Computed values

Q: What does SevenNet-0 (machine-learned potential) give for SrPbSn2O6 in I-42m (-0.5% uniaxial strain along [110])?
A: The energy relative to the unstrained cell is 0.201 meV/atom and the uniaxial stress, positive in tension is -0.927 GPa.

Task: estimate the GFN1-xTB (tight binding) result for rhombohedral In<sub>5</sub>P<sub>4</sub>Sb in R3m, #160 (-3% biaxial strain in the (0001) plane, other dimensions held).
Answer: energy relative to the unstrained cell 23.88 meV/atom and mean in-plane stress, positive in tension -4.891 GPa